Computed values

Q: What does DFT (PBEsol) give for the band of the Hf-O stretch of OH bonded to Hf (mixed with the motion of the slab's own bonds; the highest in wavenumber of 3 such; one mode per cell) at the reacting site before the step Hf-O-H* + ZnEt2 → Hf-O-ZnEt* + C2H6 (earlier: HfCl4 binds at O-H and loses Cl as HCl, then H2O replaces the grafted group's Cl with OH, releasing HCl (three times)) on low-cristobalite SiO2(101) (single-silanol coverage: 4.9 nm⁻²) (1.6 nm² supercell) (remark: not checked against measurements; less sure, as it couples to atoms that were held)?
A: The infrared intensity I_⊥ (per cell, field perpendicular to the surface plane) is 81 km/mol.